Formula, Space group, Theory, Result
Zn3WN4, Pmn2_1, an optimally tuned hybrid (PBE-based), tuned SR EXX fraction 17.2 %; spread of the Wannier function used for tuning 1.67 Å²
Al2GeO5, Cc, r²SCAN, total magnetic moment per atom 0.00 μB/atom